Simulation summary

DFT (PBE) predicts that Sc₃As₂ [P4/mbm, No. 127] has a density of 4.76 g cm⁻³, an E_hull (compound itself excluded from the hull) of 33 meV atom⁻¹, a cohesive energy of the solid of 4.80 eV/atom and a total density of states (TDOS) at E_F of 0.92 per eV per atom.
r2SCAN meta-GGA predicts that NiSiP [P2₁3, No. 198] has an E_form of -0.14 eV/atom.
DFT (PBE) gives K₂NaMoF₆ [Fm-3m, No. 225] a maximum local moment m_max of 1.68 Bohr magnetons, a saturation magnetization of 0.00 T and an E(lowest non-FM order) − E(FM) of -1 meV per magnetic atom.
r2SCAN meta-GGA gives Re6OsB3 [P63mc] an E_form of -0.21 eV/atom.
r2SCAN meta-GGA predicts that Yb3SiO5 [I4/mcm] has a magnetization M of 0.00 μ_B/atom.
r2SCAN meta-GGA predicts that NaAlSi₂O₆ [P2, No. 3] has a calculated minimum direct band gap of 5.63 eV.
HSE06 hybrid DFT gives K2IrCl6 [Fm-3m] a calculated minimum direct band gap of 1.38 eV.
a fit to the RPA's screening (on r2SCAN's bands) predicts that wurtz-stannite Cu₂ZnSiS₄ has a screening wavenumber of 1.31 Å⁻¹.
r2SCAN+U predicts that FeCrO₄F [C2/c, No. 15] has an E_form of -1.83 eV/atom.
r2SCAN+U predicts that Cu₂NiSnO₄ [P2/m, No. 10] has an E_form of -1.24 eV/atom.
r2SCAN meta-GGA predicts that KNi2VSe4 [Pma2] has a magnetization M of 0.00 μ_B/atom.
r2SCAN meta-GGA predicts that ZnAl₂S₄ [P3m1, No. 156] has a magnetization M of 0.00 μ_B/atom.